Formula	Space group	Case	Theory	Result
Ir2 La1	No. 227	(100) surface, outermost layer a half-occupied layer of Ir, subsurface La	r2SCAN meta-GGA	direction-averaged surface stress (tensile positive) 2.4 N/m
Nb2RhPt	I4/mmm	(101) surface, ending in half a plane of Rh over Nb	r2SCAN meta-GGA	electron work function 4.0 eV